{"compound": "a Si vacancy near the interface of SiO2 on the polar faces of 4H-SiC (model 4)", "system": "6.4 Å into the 4H-SiC from interface 2, the C face, (000-1), of 4H-SiC against SiO2, at a site bonded to 4 C", "method": "r²SCAN", "remark": "one site in one model; one charge is only metastable; the same calculation in HSE06 missed its lab check", "-3/-4 trap level above the valence band edge of 4H-SiC [eV]": 2.90}